We ran PBE on PtMg2 (space group Fm-3m) and found that its lowest optical-branch frequency at the BZ center (negative for an imaginary mode) is 192.9 cm-1.
We ran PET-OMat-S (machine-learned potential) on Ni₆GaSi₂ (space group P6̄2m, #189) and found that its V/N is 11.3 Å³ per atom.
We ran r2SCAN on α-quartz silica (space group P3₂21, #154) (-1.2% biaxial strain in the (0001) plane) and found that its ΔE vs. the undeformed cell is 1.546 meV per atom and its mean in-plane stress σ_∥ (positive = tensile) is -1.171 GPa.
We ran PBEsol on ordered W₀.₇₅Mo₀.₂₅O₃ (space group Pmm2, #25) (-1.5% uniaxial strain along [001]) and found that its V/N is 13.8 Å³ per atom.
We ran r2SCAN on CoBi₂GeO₆ (space group R3, #146) (remark: doubtful: it includes the strain energy of another functional's geometry) and found that its formation energy from the elements is -1.41 eV/atom.
When SnSi7 (space group P-43m) is calculated with revPBE (remark: without LO-TO splitting), the ω_max(Γ) is 468 cm-1.
We ran LDA on Al₂B₃N₃P₂ (space group Cm, #8) (at 15 GPa) and found that its orientationally averaged effective hole mass (harmonic average) is 0.449 m_e.
We ran LDA on Pb₇SSe₃Te₃ (space group Cm, #8) (+1.5% shear strain between [100] and [010]) (remark: doubtful: the cells may differ in a second way, such as a distortion that only some of them made, so their differences needn't come from the stated change) and found that its computed bandgap is 0.34 eV.